First-principles data

Cs₂TiCl₃Br₃(112̄0) surface (R3m), 14.8 Å thick film; HSE; calculated min. direct gap: 2.933 eV